When CuPdO₂ (Pmna, No. 53) is calculated with r2SCAN, the rms displacement at 298 K (O, a) is 0.068 Å, the rms displacement at 298 K (O, b) is 0.084 Å and the rms displacement at 298 K (O, c) is 0.084 Å.
When BaPr₂ZnS₅ (I4/mcm, No. 140) is calculated with r2SCAN, the rms displacement at 298 K (Ba, c) is 0.113 Å, the rms displacement at 298 K (Ba, perpendicular to c) is 0.111 Å, the rms displacement at 298 K (Pr, c) is 0.091 Å, the rms displacement at 298 K (Pr, perpendicular to c) is 0.083 Å, the rms displacement at 298 K (Zn, c) is 0.078 Å and the rms displacement at 298 K (Zn, perpendicular to c) is 0.103 Å.